First-principles data

## hydroxylated wurtzite ZnO(0001) (5.6 bridging OH/nm²), surface Zn atom (bonded to 3 O, and to O of the adsorbate; 1.3 Å below the adsorbate-free surface's top heavy atom) beside intact adsorbed MeOH, coverage 0.92 × 10¹⁴ cm⁻²
HSE06 ΔSCF on r2SCAN+rVV10 geometries results
remark: the slab has an unscreened polarization field; the slab's own field lowers the top's lines by roughly 0.2 eV against the substrate's; its calibration, in a metal, may not carry over; a bond of the surface opens
Zn 2p3/2 binding energy (referenced to the vacuum level of the adsorbate-free surface, calibrated to one measured line): 1024.73 eV

## OH-terminated amorphous InGaZnO4 (6.9 OH nm⁻²), surface Zn atom (bonded to 4 O; 2.6 Å below the adsorbate-free surface's top heavy atom) beside intact adsorbed ZnCl2, coverage 0.86 × 10¹⁴ cm⁻²
PBEsol ΔSCF on r2SCAN+rVV10 geometries results
remark: its lab check passed, but had no case like this; one small patch, and a learned potential made the glass; the surface is metastable, as it has a lower form; its calibration, in a metal, may not carry over; a bond of the surface opens
Zn 2p3/2 binding energy (referenced to the vacuum level of the adsorbate-free surface, calibrated to one measured line): 1025.81 eV